Simulation summary

r2SCAN+U run on ilmenite-type CuVO3 in R-3, #148 finished: shear modulus of elasticity = 31 GPa, Young's modulus = 86 GPa
r²SCAN run on TiNbC2 in R-3m finished: r2SCAN logarithmically averaged phonon energy ħω_log = 36.4 meV, London magnetic penetration depth of the defect-free crystal from r2SCAN = 42 nm, intrinsic coherence length ξ0 from r²SCAN = 120 nm, relative width of the superconducting gap distribution on the Fermi surface (r2SCAN functional) = 37 %, λ⟨ω²⟩ (r2SCAN) = 1313 meV²
r2SCAN+rVV10 run on vanadium(IV) selenide (VSe2) in P-6m2, #187 finished: calculated energy band gap = 0.27 eV
HSE06, with r2SCAN's spin-orbit correction run on wurtz-stannite AgCd2GaS4 finished: calculated band gap energy Eg of the photodiode material = 2.21 eV
HSE06 run on TiGeTe6 in C2/m, #12 finished: calculated energy band gap = 0.56 eV
r2SCAN+rVV10 run on KAsTe2 in C2, #5 finished: average volume per atom = 35.4 Å^3/atom
Boltzmann equation in r2SCAN run on ordered Cd0.2Zn0.8Se0.8S0.2 in I-4, #82, temperature: 300 finished: κl,avg (300 K, phonon BTE, r2SCAN) = 7.67 W/(m K), lattice thermal conductivity along the least conductive direction at 300 K (BTE, r2SCAN) = 7.53 W/(m K), r2SCAN Boltzmann-transport lattice thermal conductivity anisotropy (highest/lowest direction) at 300 K = 1.03, average phonon broadening relative to mode frequency at 300 K from the BTE with the r2SCAN functional = 1.42 %, off-diagonal fraction κOD/κL at 300 K (BTE, r2SCAN) = 1.71 %
r²SCAN run on SrPd2Sb2 (112) in P4/nmm, #129 finished: workfunction = 4.00 eV
r²SCAN run on Sc2CoGeSi in C2/m, #12 (remark: the magnetic order is undecided) finished: magnetic moment per atom = 0.00 μB per atom
r²SCAN run on Ni3RuSi4 in Pm, #6 finished: bulk modulus B0 = 196 GPa
r²SCAN run on Mn2ScO6 (101) in P4_2/mnm, #136 finished: surface energy γ = 0.26 J/m^2
HSE06 run on Ba2MgMoO6 in Fm-3m, wavelength: 193 finished: HSE06 refractive index at 193 nm = 1.29, birefringence at 193 nm from the HSE06 band structure = 0.000
time-dependent r2SCAN run on CaAuCd in Pnma, #62 finished: energy of the dominant peak in the electron energy-loss spectrum from time-dependent DFT = 11.8 eV
Boltzmann equation in PET-OMat, on a structure that the potential relaxed and DFT didn't run on Sm2NiCoO6 in P21/c, temperature: 300 finished: mean ratio of phonon linewidth to phonon frequency at 300 K from the Boltzmann equation with MLIP force constants = 2.30 %, wave-like tunneling fraction of κL at 300 K from the Boltzmann transport equation with a machine learning potential = 8.72 %, relative weight of the four-phonon channel in the scattering of phonons that carry heat, from MLIP-based Boltzmann transport at 300 K = 3.2 %, phonon mean free path at 50% cumulative lattice thermal conductivity at 300 K (BTE, machine-learning potential) = 38.9 nm
r²SCAN run on DySe in Fm-3m finished: shear modulus of elasticity = 37 GPa, Young's modulus = 97 GPa
r2SCAN+rVV10 run on KAg2PS4 in I-42m finished: highest zone-centre vibrational wavenumber excluding the longitudinal-optical (LO) shift = 531 cm⁻¹, wavenumber of the most intense infrared absorption band = 531 cm⁻¹, relative contribution of the strongest band to the total infrared intensity = 46 %, IR intensity of the strongest mode = 998 km/mol per formula unit, total IR intensity per unit volume = 12.39 km/mol per Å³
r2SCAN+rVV10 run on BiRuO5 in P1 finished: maximum local moment m_max = 0.43 μ_B, saturation magnetisation μ_0M_s = 0.00 T, energy gain of the FM state over the most stable alternative spin configuration = -2 meV per magnetic atom
revTPSS run on Pd5CuIn2 in Pbam, #55 finished: formation energy = -0.47 eV per atom
r²SCAN run on InAlN2 in Pna21, (120) surface finished: surface energy γ = 1.87 J/m^2
r²SCAN run on Th2N2Se in P-3m1 finished: LTC in the direction of easiest heat flow at 300 K from the phonon Boltzmann equation at the r2SCAN level = 19.07 W/(m K)
phonons at Γ and the response to a field (r2SCAN+rVV10) run on ordered Mg0.5Zn0.5Te0.5Se0.5 in R3m, #160 finished: ε_static as supplied to AMSET = 8.4, ħω_po = 33 meV
r2SCAN+DMFT at 600 K run on Sr2Mn2O5 in Pbam, double counting: following, kelvin: 600 finished: minimum of the magnetic-ion character at the VBM and at the CBM (DMFT, 0 if gapless or if the gap is set by a wide band) = 68 %
Boltzmann equation in r2SCAN+rVV10 run on KSnSb in P63mc finished: off-diagonal fraction κOD/κL at 300 K (BTE, r2SCAN) = 2.85 %, r2SCAN Boltzmann-transport lattice thermal conductivity anisotropy (highest/lowest direction) at 300 K = 1.72, lattice thermal conductivity along the least conductive direction at 300 K (BTE, r2SCAN) = 1.62 W/(m K), average phonon broadening relative to mode frequency at 300 K from the BTE with the r2SCAN functional = 2.20 %, κl,avg (300 K, phonon BTE, r2SCAN) = 2.40 W/(m K), average lattice thermal conductivity at 300 K for a grain size of 20 nm (r2SCAN+rVV10) = 0.968 W/(m K)
r²SCAN run on TiGeSi in Cmcm, #63 finished: r2SCAN λ⟨ω²⟩ with spin-orbit correction where applied = 183 meV², logarithmic average phonon frequency ω_log in r2SCAN, including any spin-orbit correction = 27.2 meV